First-principles data

formula; space group; functional; remark; result
HfTiVN₃; No. 12; DFT (PBE); doubtful; maximum spin magnetic moment on a single atom 0.590 μ_B
Lu₂CuS₄; No. 139; MACE-MPA-0 (machine-learned potential); without LO-TO splitting; highest optical phonon frequency at Γ 454 cm-1